Simulation summary

* 4H-carborundum, N in an interstitial position next to a P-for-C substitution, 4H polytype, charge 0, C1 symmetry, atom: the defect's N, with 1 C and 3 Si as neighbours: DFT (r2SCAN) on-site IFC along the stiffest principal axis (rest of the lattice fixed) 62.9 eV/Å², middle eigenvalue of the on-site force-constant matrix with all other atoms held fixed 23.0 eV/Å², self-force constant along the softest principal axis with the rest of the lattice frozen 4.74 eV/Å²
* m-hafnium dioxide, Si-for-Hf substitution next to a C-for-O substitution, charge +3, at a 3-fold site of O, C1 symmetry, atom: the defect's C, with 2 O, 1 Si and 1 Hf as neighbours: DFT (r2SCAN) on-site IFC along the stiffest principal axis (rest of the lattice fixed) 49.2 eV/Å², middle eigenvalue of the on-site force-constant matrix with all other atoms held fixed 35.7 eV/Å², self-force constant along the softest principal axis with the rest of the lattice frozen 15.1 eV/Å²
* diamond cubic elemental silicon in Fd-3m, cubic, F in an interstitial position, charge +1, C2 symmetry, atom: the defect's F, with 2 Si as neighbours: DFT (r2SCAN) on-site IFC along the stiffest principal axis (rest of the lattice fixed) 21.3 eV/Å², middle eigenvalue of the on-site force-constant matrix with all other atoms held fixed 0.96 eV/Å², self-force constant along the softest principal axis with the rest of the lattice frozen 0.79 eV/Å²